Calculations on Ba2FeSbO6 (space group Fm-3m) with r2SCAN+U yield a distance to the next valence band of its spin of 0.00 eV. With r2SCAN+U, we obtain for Rb$_{2}$CoNpO$_{6}$ (space group #139) a distance to the next valence band of its spin of 0.05 eV. With r2SCAN meta-GGA, we obtain for TlAg2PdF8 (space group Cmmm) a distance to the next valence band of its spin of 0.00 eV. With r2SCAN+rVV10, we obtain for TiAt2 (space group P-3m1) a distance to the next valence band of its spin of 0.01 eV.